Task: estimate the r²SCAN+U result for WO5P (space group C2/c).
Answer: max. atomic-sphere spin moment ms 0.44 μ_B and energy of the most stable non-altermagnetic spin configuration with respect to the most stable altermagnetic one -9.9 meV per magnetic atom

Q: What does DFT-r2SCAN give for alpha-MnTe?
A: The max. atomic-sphere spin moment ms is 4.38 μ_B, the average spin splitting in the highest 1 eV of occupied states is 0.266 eV, the splitting between spin-up and spin-down bands averaged over the bottom 1 eV of empty states is 0.042 eV and the energy of the most stable non-altermagnetic spin configuration with respect to the most stable altermagnetic one is 17 meV per magnetic atom.
Experimentally, it has an ordered moment of 5 μB (NiAs type, for Mn).